Computed values

Crystal  Space group  Case  Functional  Result  experimental value
Al₇Ni₃Pt₂Co₂  P4/mmm  +2% biaxial strain parallel to (001), zero out-of-plane strain  GGA-PBEsol  mean density of states in a window of roughly ±0.4 eV centred on E_F 0.487 states/eV per atom; E_strain 11.50 meV atom⁻¹; average in-plane stress (tensile positive) 6.912 GPa  -
Pd₂ZrSc₃  P4/mmm  -  GGA-PBEsol  enthalpy of formation -0.59 eV atom⁻¹  -
Ni₈Co₂Ir  C2/m  -  GGA-PBEsol  a 12.68 Å; unit-cell parameter b 3.493 Å; lattice parameter c 5.539 Å; mass per unit volume 10.93 g/cm³; mean nearest-neighbour distance 2.435 Å; β angle of the conventional unit cell 105.0 °  -
CdPu₃  P4mm  -  GGA-PBEsol  elastic constant C33 74.35 GPa; elastic constant C44 47.68 GPa; Poisson's ratio (Voigt–Reuss–Hill average) 0.344; polycrystalline P-wave velocity 2.691 km/s; transverse acoustic velocity v_T in polycrystalline form 1.312 km/s; Debye temperature from elastic constants 158.0 K  -
AlBiSiS  P3m1  -  r2SCAN+D3(BJ)  enthalpy of formation -0.32 eV atom⁻¹  -
WO3  P-421m  -1.6% uniaxial strain along [001]  SOGGA11  theoretical direct gap E_g,dir 1.114 eV  unstrained WO3 (P21/c): smallest direct gap 3.5 eV (direct optical gap, photoelectrochemical)
RbIBr2  R-3m  on the lattice of KIBr2  r²SCAN  m_e* 0.70 m0  -
RuMoNb₂  P4/mmm  -  r²SCAN  atomic volume 16.3 Å3/atom  -
Al₂Ir₃Nb  P4/mmm  -  r²SCAN  bulk elastic modulus 264 GPa  -
SnZrS₂Se₂  P3m1  +2.4% equibiaxial strain in (0001)  GLLB-SC  orientationally averaged effective hole mass (harmonic average) 0.751 m0  -
KGdS₂  R-3m  -  HSE  net magnetic moment μ 1.75 Bohr magnetons per atom  -
Al₂CuAsSe₂  I-4m2  -  GGA-PBEsol  atomic volume 21.9 Å3/atom  -
GaNaCl₃Br  Cm  -1.2% uniaxial deformation along [010]  PBE0  theoretical direct gap E_g,dir 6.077 eV  -
C₇H₆N₂  P2₁  external pressure of 1 GPa  HSE06+BSE  binding energy of the lowest zero-momentum exciton 1.207 eV; energy of the lowest optically active exciton 3.237 eV; refractive index at λ = 589 nm from the Bethe–Salpeter equation 1.991  -
PtPd₄Mg₅  P4/mmm  +1.12% [100]/[001] shear strain  GGA-PBEsol  E_strain 0.464 meV atom⁻¹; τ_shear 0.863 GPa  -
Mo₄Ta₃  I4mm  -  GGA-PBEsol  atomic volume 16.2 Å3/atom  -